Computed values

1. monoclinic ordered Pt3Si1.5Ge0.5 (#12): r2SCAN (remark: doubtful: it includes the strain energy of another functional's geometry) energy relative to the composition-weighted average of Pt3Ge2 and Pt3Si2 in their Cmcm forms -5.161 meV per atom
2. monoclinic ordered Pt3Si0.5Ge1.5 (#12): r2SCAN (remark: doubtful: it includes the strain energy of another functional's geometry) energy relative to the composition-weighted average of Pt3Ge2 and Pt3Si2 in their Cmcm forms 8.548 meV per atom